| compound | case | functional | remark | result |
|---|---|---|---|---|
| the reaction Al(CH3)3F* → Al(CH3)3* + F* on Al-terminated RuAl(100) | - | RPBE//rev-vdW-DF2 | this method puts whole depositions too far uphill | reaction energy E_rxn, non-interacting separate adsorbates -0.05 eV |
| amorphous HfO₂ with 6.7 OH/nm² | reaction O-H* + MoO2Br2 → O-MoOBr2(OH)*, 1.19 nm² cell | HSE06-D3(BJ)//r²SCAN+rVV10 | not checked against measurements; one patch of a glass that a learned potential made | ΔEr for forming the adsorbed products from the non-interacting reactants -1.81 eV |
| pristine Ru(0001) | reaction Ru(tmm)(CO)3 → Ru(tmm)(CO)2* + CO* (Ru(tmm)(CO)3 = tricarbonyl(trimethylenemethane)ruthenium) at a full inhibitor layer of isopropanol (bound by iPrOH → C3H7O* + ½ H2; 3.8 per nm²), 1.57 nm² cell | r²SCAN+rVV10 | not checked against measurements; the inhibitors move aside, over an unknown barrier | ΔEr for forming the adsorbed products from the non-interacting reactants -2.31 eV |
| monolayer MoS2, with one top S in 16 missing | etch step SOCl2(g) → Cl (on 3 Mo) + SOCl (near the surface, with no covalent bond to it) (SOCl2 breaking its S-Cl bond), 1.40 nm² cell | HSE06-D3(BJ)//r²SCAN+rVV10 | not checked against measurements; the path was followed in a higher electronic state | E_rxn (product minus isolated reactants) -1.65 eV |
| surface step CH₃OH* + Cl* → CH₃O* + HCl* on the (111) face of rhodium | - | rev-vdW-DF2 | not checked against measurements | reaction energy E_rxn, non-interacting separate adsorbates 1.32 eV |
| H-terminated Si(001)-(2×1) | reaction Cl(g) + H* → HCl(g) (abstraction by a radical) at a surface Ge atom next to Ge, 2.36 nm² cell | HSE06-D3(BJ)//r²SCAN+rVV10 with a CCSD(T) cluster correction | not checked against measurements | reaction energy ΔE, separated reactants → separated products -1.25 eV; reaction energy from separated reactants to adsorbed products, before desorption -1.43 eV; energy required to desorb the gaseous product 0.18 eV |
| amorphous Al2O3 with 7.2 OH per nm² | reaction HfCp2Cl2 → Hf(C5H5)2Cl* + Cl* (HfCp2Cl2 = dichlorobis(cyclopentadienyl)hafnium), 1.11 nm² cell | optB88-vdW//r²SCAN+rVV10 | not checked against measurements; one patch of a glass that a learned potential made; the product isn't quite the equation's; the slab has a lower form | ΔEr for forming the adsorbed products from the non-interacting reactants -1.53 eV |
| decomposition of surface-bound Ni(CO) to Ni* and CO* on Al/Ni-terminated NiAl (110) | - | RPBE//rev-vdW-DF2 | this method puts whole depositions too far uphill | reaction energy E_rxn, non-interacting separate adsorbates 0.55 eV |
| AlN with an amorphous structure | reaction Al-N + HCl → Al-Cl + H-N of one molecule with one Al-N bond, at one 1.85 Å bond picked for a low transition state, with the attacked Al bonded to 4 N, and the leaving N to 4 Al at angles of 88°, 92° and 113° to the bond | PBE0-D3(BJ) on r²SCAN+rVV10 geometries | the same calculation in r2SCAN+rVV10 missed its lab check on reaction energies; a learned potential made the glass; other bonds change too; the search is unsure in glasses with a metal; the molecule falls apart with no barrier; the attacked bond doesn't fully break | reaction energy relative to the gas-phase molecule and the pristine glass (negative = exothermic) -0.92 eV |
| reaction MoH2Cp2* + H* → MoHCp2* + H2* on Mo(110) | - | rev-vdW-DF2 | this method puts whole depositions too far uphill | reaction energy E_rxn, non-interacting separate adsorbates -0.83 eV |
| amorphous SiO₂ with 4.1 OH/nm² | reaction O-H* + MoCl5 → O-MoCl4* + HCl at a full inhibitor layer of 2,2,6,6-tetramethyl-3,5-heptanedione (enol) (bound by Hthd + OH* → C11H19O2* + H2O; 1.4 per nm²), less one molecule per cell,, 1.45 nm² cell | HSE06-D3(BJ)//r²SCAN+rVV10 | not checked against measurements; one patch of a glass that a learned potential made; the slab has a lower form | overall reaction energy, separated reactants to separated products -0.29 eV |
| reaction Co(iPr-dad)* → Co(CH3CH(CH3)NCHCNCH(CH3)CH3)* + H* on Si-terminated CoSi2(111) | iPr-dad: 1,4-diisopropyl-1,4-diazabutadiene | RPBE//rev-vdW-DF2 | this method puts whole depositions too far uphill | reaction energy E_rxn, non-interacting separate adsorbates -0.34 eV |
| elementary step SiBr₃CH₃* → SiBr₃* + CH₃* over the Si termination of C49-TiSi₂(021) indexed with a < c < b | - | rev-vdW-DF2 | not checked against measurements | reaction energy E_rxn, non-interacting separate adsorbates -0.79 eV |
| Si(100)(2×1)-F, one F atop each dimer atom | etch step (*Ge)2(*SiF)SiF + F2(g) → (*Ge)2SiF2 + *SiF2 (F2 breaking the Si-Si dimer bond; Ge in place of two of the site's Si neighbours), 1.18 nm² cell | ωB97M-V//r²SCAN+rVV10 | not checked against measurements | energy change from the separated reactants to the product -8.67 eV |
| a-Si₃N₄ with 4.3 NH₂/nm² and 4.3 NH/nm² | reaction N-H* + SiMe3(OMe) → N-SiMe3* + MeOH (SiMe3(OMe) = methoxytrimethylsilane), 1.16 nm² cell | r²SCAN+rVV10 | not checked against measurements; its edge-sharing tetrahedra may be unusually reactive; one patch of a glass that a learned potential made; the slab has a lower form | ΔEr for forming the adsorbed products from the non-interacting reactants -0.21 eV; overall reaction energy, separated reactants to separated products 0.21 eV; energy of desorption of the volatile product 0.42 eV |
| reaction AlH(N(CH3)3)* → Al(N(CH3)3)* + H* on Al-terminated γ-TiAl(110) | - | RPBE//rev-vdW-DF2 | this method puts whole depositions too far uphill | reaction energy E_rxn, non-interacting separate adsorbates -0.26 eV |
| the reaction Ir(Cp)* + O* → Ir* + cyclo[CH(O)CHCHCHCH]* on Ir(211) | - | RPBE//rev-vdW-DF2 | this method puts whole depositions too far uphill | reaction energy E_rxn, non-interacting separate adsorbates 0.97 eV |
| the reaction W((CH3)3CN)2(N(CH3)2)2* → W((CH3)3CN)(N(CH3)2)2* + (CH3)3CN* on Si-terminated tetragonal WSi2(112) | - | rev-vdW-DF2 | this method puts whole depositions too far uphill | reaction energy E_rxn, non-interacting separate adsorbates -1.53 eV |
| amorphous Ta₂O₅ with 4.7 OH/nm² | reaction O-H* + Ru(EtCp)2 → O-Ru(EtCp)* + EtCpH (Ru(EtCp)2 = bis(ethylcyclopentadienyl)ruthenium) at a full inhibitor layer of butanethiol (bound by BuSH + OH* → C4H9S* + H2O; 3.1 per nm²), 1.27 nm² cell | rev-vdW-DF2//r²SCAN+rVV10 | not checked against measurements; one patch of a glass that a learned potential made; the separated products may be too high; the slab has a lower form | overall reaction energy, separated reactants to separated products 1.09 eV |
| pristine Cu(111) | reaction SiH4 → SiH3* + H*, 0.88 nm² cell | optB88-vdW//r²SCAN+rVV10 | not checked against measurements | ΔEr for forming the adsorbed products from the non-interacting reactants -0.57 eV |
| pristine W(110) | reaction AlEt3 → AlEt2* + Et* (AlEt3 = triethylaluminium) at a full inhibitor layer of (dimethylamino)trimethylsilane (bound by SiMe3(NMe2) → SiC5H14N* + ½ H2; 2.0 per nm²), 1.48 nm² cell | rev-vdW-DF2//r²SCAN+rVV10 | not checked against measurements | ΔEr for forming the adsorbed products from the non-interacting reactants -1.02 eV |
| CH₃CNCH₃* ⟶ CH₃NCCH₂* + H* dissociation on the mixed Ru/Si-terminated (110) facet of RuSi (CsCl type) | - | r²SCAN+rVV10//rev-vdW-DF2 | not checked against measurements | reaction energy E_rxn, non-interacting separate adsorbates 0.36 eV |
| amorphous TiO2 with 4.1 OH per nm² | reaction [C6H6N]* + MoO2Cl2 → Cl* + [C6H6N]MoO2Cl at a full inhibitor layer of aniline (bound by aniline + OH* → C6H6N* + H2O; 2.7 per nm²), 1.46 nm² cell | HSE06-D3(BJ)//r²SCAN+rVV10 | not checked against measurements; one patch of a glass that a learned potential made | ΔEr for forming the adsorbed products from the non-interacting reactants -1.35 eV; overall reaction energy, separated reactants to separated products 0.00 eV |
| wurtzite CoO(0001) with 5.7 bridging OH per nm² (a model of cobalt's native oxide) | reaction HfCl4 → HfCl3* + Cl* at a full inhibitor layer of butanethiol (bound by BuSH + OH* → C4H9S* + H2O; 5.7 per nm²), less one molecule per cell,, 1.40 nm² cell | r²SCAN+rVV10 | not checked against measurements; in the adsorbed product the ligand only bridges to the surface; other bonds change too | ΔEr for forming the adsorbed products from the non-interacting reactants -1.17 eV |
| reaction SiH2SiH2* → 2 SiH2* on Si-terminated MnP-type RhSi(011) (axes b < a < c) | - | RPBE//rev-vdW-DF2 | not checked against measurements | reaction energy E_rxn, non-interacting separate adsorbates -0.20 eV |
| low-k organosilicate glass (SiCOH) with a 1:1 CH3:Si ratio (Si₂₂C₂₂O₃₃H₆₆ supercell) | reaction Si-O + H2O → Si-OH + H-O of one molecule with one Si-O bond, at one 1.65 Å bond picked for a low transition state and for a low product, with the attacked Si bonded to 3 O and 1 C, and the leaving O to 2 Si at an angle of 128° to the bond | rev-vdW-DF2 on r²SCAN+rVV10 geometries | the same calculation in r2SCAN+rVV10 missed its lab check on reaction energies; the glass is a bond-switching model | reaction energy relative to the gas-phase molecule and the pristine glass (negative = exothermic) -0.56 eV |
| dissociation step *CH₂C(CH)CH₂ → *CH₂CCH₂ + *CH on the (110) facet of RhAl terminated by both Al and Rh | - | rev-vdW-DF2 | not checked against measurements | reaction energy E_rxn, non-interacting separate adsorbates 0.42 eV |
| MgSiO₃ with an amorphous structure | reaction Si-O + NH3 → Si-NH2 + H-O of one molecule with one Si-O bond, at one 1.62 Å bond picked as typical, with the attacked Si bonded to 4 O, and the leaving O to 1 Si and 3 Mg at angles of 80°, 128° and 139° to the bond | rev-vdW-DF2 on r²SCAN+rVV10 geometries | the same calculation in r2SCAN+rVV10 missed its lab check on reaction energies; a learned potential made the glass; other bonds change too; the search is unsure in glasses with a metal; includes a settling of the glass itself; counted from a lower form of the glass | reaction energy relative to the gas-phase molecule and the pristine glass (negative = exothermic) 1.97 eV |
| pristine α-MoO₃(010) | ligand transfer O* + PCl3 → O-PCl2* + Cl*, which hands Cl to a top Mo atom (originally bonded to 6 O), 1.29 nm² cell | RPBE//r²SCAN+rVV10 | not checked against measurements; a structure isn't fully relaxed; its electronic state is in doubt; the slab may be too thin | energy change from the separated reactants to the product 1.63 eV |
| Langmuir–Hinshelwood reaction between Al(CH₃CH(CH₂)CH₃)2* and ScI₃* yielding Al(CH₃CH(CH₂)CH₃)2I* and ScI₂* on the Al/Sc-terminated Al₃Sc(111) slab | - | RPBE//rev-vdW-DF2 | this method puts whole depositions too far uphill; an adsorbate has partly split | reaction energy E_rxn, non-interacting separate adsorbates 0.95 eV |
| clean (100)-oriented TiN surface | reaction [C4H9S]* + Ru(dmbd)(CO)3 → [C4H9S]Ru(dmbd)(CO)2* + CO (Ru(dmbd)(CO)3 = tricarbonyl(2,3-dimethylbutadiene)ruthenium) at a full inhibitor layer of butanethiol (bound by BuSH → C4H9S* + ½ H2; 5.6 per nm²), less one molecule per cell,, 1.78 nm² cell | rev-vdW-DF2//r²SCAN+rVV10 | not checked against measurements; a spectator ligand has slipped on or left its metal; the reference layer relaxed to a lower form; the separated products may be too high | overall reaction energy, separated reactants to separated products 2.35 eV |
| H atom transfer from adsorbed CH₃C to the Si-terminated (112) surface of tetragonal MoSi₂, leaving CH₂C* | - | r²SCAN+rVV10//rev-vdW-DF2 | not checked against measurements; the surface itself rearranges | reaction energy E_rxn, non-interacting separate adsorbates 0.08 eV |